DFT results

- TiN in Fm$\bar{3}$m, freestanding [100]-oriented nanowire, 1.6 nm in diameter,, wire stoichiometry Ti$_{45}$N$_{45}$, 90 atoms in the 1D unit cell, temperature 300 K, axial current flow: RPBE on rescaled r2SCAN geometries (remark: not checked against measurements) ballistic conductance 26.9 G₀, ballistic conductance per cross-sectional area 1.01 ×10¹⁵ S/m², ratio to the bulk's ballistic conductance per area 0.921, ratio to the bulk's conductivity (at the same constant relaxation time) 0.663